DFT results

α-cristobalite SiO2(101) with 4.9 single silanols per nm², C atom (in C10H25HfN2O; bonded to 2 H, N and C; one of 2 alike) of the adsorbed product of the step O-Hf(NEtMe)3* + tBuOH → O-Hf(NEtMe)2(OtBu)* + HNEtMe (earlier: Hf(NEtMe)4 binds at O-H and loses NEtMe as HNEtMe), coverage 0.61 per nm² by r2SCAN on r2SCAN+rVV10 geometries (remark: the product may have lower forms) → ground-state QTAIM charge of C 0.46 e, q_Bader(C) with the core hole (hole charge included) -0.73 e, screening electrons gained by the adsorbate with the core hole (Bader count, which overstates charge transfer) 0.07, initial-state C 1s CLS range over like atoms (max − min) 0.06 eV
surface-hydroxylated m-HfO2(-111) (2.3 OH_t and 2.3 OH_br per nm²), C atom (in C5H7O2; bonded to 3 H and C; one of 2 alike) of reacted acetylacetone (enol) (split into C5H7O2 (on Hf) and H (on O)), coverage 0.76 per nm² by r2SCAN on r2SCAN+rVV10 geometries (remark: other products may be lower) → ground-state QTAIM charge of C -0.04 e, q_Bader(C) with the core hole (hole charge included) -1.13 e, screening electrons gained by the adsorbate with the core hole (Bader count, which overstates charge transfer) 0.12, initial-state C 1s CLS range over like atoms (max − min) 0.13 eV
clean Mo(110), C atom (in C2H6N; bonded to 3 H and N; one of 4 alike) of reacted Sn(NMe2)4 (split into C4H12N2Sn (on Mo) and 2 × C2H6N (on Mo)), coverage 0.89 per nm² by r2SCAN on r2SCAN+rVV10 geometries (remark: other products may be lower) → ground-state QTAIM charge of C 0.38 e, q_Bader(C) with the core hole (hole charge included) -0.77 e, screening electrons gained by the adsorbate with the core hole (Bader count, which overstates charge transfer) 0.64, initial-state C 1s CLS range over like atoms (max − min) 0.25 eV
dimerized Si(100) (2×1) with a monolayer of F, one on each dimer atom, C atom (in C5H5N; bonded to H, C and N) of reacted pyridine (inserted into a surface Si-Si bond), coverage 0.85 per nm² by r2SCAN on r2SCAN+rVV10 geometries (remark: other products may be lower) → ground-state QTAIM charge of C 0.28 e, q_Bader(C) with the core hole (hole charge included) -0.83 e, screening electrons gained by the adsorbate with the core hole (Bader count, which overstates charge transfer) 0.29
bare Ru(0001), C atom (in C2H5; bonded to 2 H and C, and to 2 Ru of the surface) of reacted GaEt3 (split into C2H5Ga (on Ru) and 2 × C2H5 (on Ru)), coverage 0.99 per nm² by r2SCAN on r2SCAN+rVV10 geometries (remark: other products may be lower) → ground-state QTAIM charge of C -0.28 e, q_Bader(C) with the core hole (hole charge included) -1.08 e, screening electrons gained by the adsorbate with the core hole (Bader count, which overstates charge transfer) 0.77
clean Rh(111), C atom (bonded to 3 H and C; one of 2 alike) of intact adsorbed acetone, coverage 1.01 per nm² by r2SCAN on r2SCAN+rVV10 geometries → ground-state QTAIM charge of C -0.02 e, q_Bader(C) with the core hole (hole charge included) -1.12 e, screening electrons gained by the adsorbate with the core hole (Bader count, which overstates charge transfer) 0.54
amorphous Al2O3 with 7.2 OH per nm², C atom (bonded to 2 H and 2 C; C-C 1.52 to 1.53 Å) of intact adsorbed butanal, coverage 0.90 per nm² by r2SCAN on r2SCAN+rVV10 geometries (remark: one small patch, and a learned potential made the glass; the surface is metastable, as it has a lower form) → ground-state QTAIM charge of C 0.04 e, q_Bader(C) with the core hole (hole charge included) -1.05 e, screening electrons gained by the adsorbate with the core hole (Bader count, which overstates charge transfer) 0.07
hydroxylated hexagonal La2O3(0001) (10.0 OH/nm²), C atom (in C2H5S; bonded to 2 H, C and S) of the adsorbed product of the step OH* + EtSH → SEt* + H2O, coverage 0.83 per nm² by r2SCAN on r2SCAN+rVV10 geometries (remark: one of several forms of this termination; the surface is metastable, as it has a lower form; the product may have lower forms; a little less sure, as it converged slowly) → q_Bader(C) with the core hole (hole charge included) -1.05 e, screening electrons gained by the adsorbate with the core hole (Bader count, which overstates charge transfer) 0.17
4H-SiC(0001), with one OH on each top Si atom, C atom (bonded to 2 H, C and Al; one of 3 alike) of intact adsorbed AlEt3, coverage 1.02 per nm² by r2SCAN on r2SCAN+rVV10 geometries (remark: an idealized termination) → ground-state QTAIM charge of C -0.60 e, q_Bader(C) with the core hole (hole charge included) -1.29 e, screening electrons gained by the adsorbate with the core hole (Bader count, which overstates charge transfer) 0.08, initial-state C 1s CLS range over like atoms (max − min) 0.33 eV
clean Ir(111), C atom (bonded to 2 H and 2 C; one of 2 alike) of intact adsorbed (1,3-cyclohexadiene)(methylcyclopentadienyl)iridium, coverage 0.98 per nm² by r2SCAN on r2SCAN+rVV10 geometries (remark: partly dissociated, with a bond stretched by over 18%; the hole is probably overscreened in this small cell; a charge-transfer final state, so the main line may lie higher) → q_Bader(C) with the core hole (hole charge included) -1.04 e, screening electrons gained by the adsorbate with the core hole (Bader count, which overstates charge transfer) 0.81